Simulation summary

the reactant complex of the gas-phase abstraction Cu(hfac)(vtms) + CH3 → Cu(Si(CH2)(CH3)2(CHCH2))(hfac) + CH4 (doublet; hfac: hexafluoroacetylacetonate, vtms: vinyltrimethylsilane, SiC5H12) was studied in r2SCAN-D4//ωB97X-D3(BJ) (remark: not checked against measurements), where its H(298 K) − ΣH(free reactants, 298 K) equals -14.3 kJ mol⁻¹.
the reactant complex of the gas-phase protolysis Ru(Me-amd)2(CO)2 + (CH3)3CNH2 → Ru((CH3)3CNH)(Me-amd)(CO)2 + HMe-amd (singlet; HMe-amd: N,N'-dimethylacetamidine, Me-amd: N,N'-dimethylacetamidinate) was studied in r2SCAN-D4//ωB97X-D3(BJ) (remark: not checked against measurements), where its H(298 K) − ΣH(free reactants, 298 K) equals -33.8 kJ mol⁻¹.
the prereaction complex for gas-phase formation of Ga(C2H5)(NH2)2 and C2H6 from Ga(C2H5)2(NH2) and NH3 by protonolysis (2S+1 = 1) was studied in PW6B95-D3(BJ)//ωB97X-D3(BJ) (remark: not checked against measurements), where its H(298 K) − ΣH(free reactants, 298 K) equals -52.3 kJ mol⁻¹.
Within PW6B95-D3(BJ)//ωB97X-D3(BJ), the reactant complex of the gas-phase abstraction Sc(Me-amd)3 + OH → Sc(CH3NC(CH3)NCH2)(Me-amd)2 + H2O (doublet; Me-amd: N,N'-dimethylacetamidinate) (remark: not checked against measurements) is found to have a H(298 K) − ΣH(free reactants, 298 K) of -146.0 kJ mol⁻¹.
the prereaction complex for gas-phase formation of W(NH2NH)(CH3)5 and CH4 from W(CH3)6 and N2H4 by protonolysis (2S+1 = 1) was studied in PBE0-D3(BJ)//ωB97X-D3(BJ) (remark: not checked against measurements), where its H(298 K) − ΣH(free reactants, 298 K) equals -40.1 kJ mol⁻¹.
Within ωB97M-V//ωB97X-D3(BJ), an intermediate formed when Ti(CH3)Cl3 undergoes gas-phase ligand exchange with Al(C2H5)3 to yield Ti(C2H5)Cl3 and Al(C2H5)2(CH3) (2S+1 = 1, both reactant-side and product-side bonds present) (remark: not checked against measurements) is found to have a H(298 K) − ΣH(free reactants, 298 K) of -25.6 kJ mol⁻¹.
Within PW6B95-D3(BJ)//ωB97X-D3(BJ), the reactant complex of the gas-phase oxidative addition RhCp(CO) + PH3 → RhH(PH2)Cp(CO) (singlet) (remark: not checked against measurements) is found to have a H(298 K) − ΣH(free reactants, 298 K) of -188.2 kJ mol⁻¹.
the prereaction complex for gas-phase formation of In(CH3)2(OOH) and CH4 from In(CH3)3 and H2O2 by protonolysis (2S+1 = 1) was studied in PBE0-D3(BJ)//ωB97X-D3(BJ) (remark: not checked against measurements), where its H(298 K) − ΣH(free reactants, 298 K) equals -34.9 kJ mol⁻¹.
the reactant complex of the gas-phase reaction MoO2(acac)2 + C6H5OH → MoO(OC6H5)(acac)2(OH) (singlet; second reactant: a molecular model of a phenolic hydroxyl; surface modeled: an oxidised carbon mask, or a resist; acac: acetylacetonate) was studied in ωB97M-V//ωB97X-D3(BJ) (remark: not checked against measurements), where its H(298 K) − ΣH(free reactants, 298 K) equals -52.6 kJ mol⁻¹.
the prereaction complex for gas-phase formation of Ta(CH3O)2(OH)3 and CH3OH from Ta(CH3O)3(OH)2 and H2O by protonolysis (2S+1 = 1) was studied in r2SCAN-D4//ωB97X-D3(BJ) (remark: not checked against measurements), where its H(298 K) − ΣH(free reactants, 298 K) equals -45.3 kJ mol⁻¹.
Within PW6B95-D3(BJ)//ωB97X-D3(BJ), the gas-phase InCl3 + In(CH3)3 ligand-exchange product complex before dissociation into In(CH3)Cl2 and In(CH3)2Cl (2S+1 = 1) (remark: not checked against measurements) is found to have a H(298 K) − ΣH(free reactants, 298 K) of -194.1 kJ mol⁻¹.
Within ωB97M-V//ωB97X-D3(BJ), the pre-reactive complex in the gas-phase insertion reaction of ReCl5 with SiF2 to give Re(SiClF2)Cl4 (in the S = 1 spin state) (remark: not checked against measurements; strong spin-orbit coupling is left out) is found to have a H(298 K) − ΣH(free reactants, 298 K) of -18.9 kJ mol⁻¹.
the reactant complex of the gas-phase abstraction Ir(Me-amd)(CO)2 + H → Ir(CH3NC(CH2)NCH3)(CO)2 + H2 (doublet; Me-amd: N,N'-dimethylacetamidinate) was studied in ωB97M-V//ωB97X-D3(BJ) (remark: not checked against measurements), where its H(298 K) − ΣH(free reactants, 298 K) equals -140.5 kJ mol⁻¹.
the precursor complex in the gas-phase ligand metathesis of HfHF3 with AlH3 giving HfH2F2 and AlH2F (2S+1 = 1) was studied in PW6B95-D3(BJ)//ωB97X-D3(BJ) (remark: not checked against measurements), where its H(298 K) − ΣH(free reactants, 298 K) equals -143.8 kJ mol⁻¹.
the pre-reaction complex of the gas-phase oxidative addition RuCl2(CO)2 + HI → RuHCl2I(CO)2 (2S+1 = 1) was studied in PBE0-D3(BJ)//ωB97X-D3(BJ) (remark: not checked against measurements), where its H(298 K) − ΣH(free reactants, 298 K) equals -66.1 kJ mol⁻¹.
the precursor complex in the gas-phase ligand metathesis of MoCl5 with Al(C2H5)3 giving Mo(C2H5)Cl4 and Al(C2H5)2Cl (S = 1/2) was studied in PBE0-D3(BJ)//ωB97X-D3(BJ) (remark: not checked against measurements), where its H(298 K) − ΣH(free reactants, 298 K) equals -44.9 kJ mol⁻¹.